Simulation summary

HSE06 ΔSCF on r²SCAN+rVV10 geometries predicts that an N atom (in C6H18N3Sn; bonded to 2 C and Sn; one of 3 alike) of reacted Sn(NMe2)4 (split into C6H18N3Sn (on Si) and C2H6N (on Si)) on Si(100)-(2×1):H with H–Si–Si–H dimers (adsorbate coverage of 0.85 per nm²) (remark: not checked against measurements; other products may be lower) has a ΔBE(N 1s) relative to N bound to 2 C and Sn in TDMASn vapor of -1.12 eV.

rev-vdW-DF2//r²SCAN+rVV10 predicts that HfCl4 adsorbed on a full inhibitor layer of butylphosphonic acid (bound by BuPO3H2 → PC4H10O3* + ½ H2; 5.4 per nm²), less one molecule per cell, on bare W(110) (1.48 nm² cell) (remark: not checked against measurements; the adsorbed precursor has a lower state, perhaps behind a barrier; the reference layer relaxed to a lower form) has a molecular ΔE_ads (negative for binding) of -0.43 eV.

r²SCAN+rVV10 predicts that tetragonal (P42/nmc) ZrO2 with Al on 6.25% of the cation sites, Ge on 3.12% of the cation sites and compensating vacancies on 1.56% of the O sites (stress-free, one quasi-random Zr29Al2GeO63 cell) (remark: not checked against measurements) has a shortest pseudocubic lattice parameter of 5.072 angstrom, an intermediate pseudocubic lattice constant of 5.075 angstrom and a longest edge of the pseudocubic cell of 5.184 angstrom.

ωB97M-V//ωB97X-D3(BJ) gives gaseous GeCl3(OCH2CF3) (name: trichloro(2,2,2-trifluoroethoxy)germane) a cation relaxation energy (E_relaxed − E_neutral geometry) of -0.80 eV and an energy change of the anion on relaxation from the neutral geometry of -1.62 eV.